DFT results

According to r2SCAN meta-GGA, BeMg2Se2Te (P3m1) (remark: doubtful) has a mean electron effective mass of 0.22 m_e.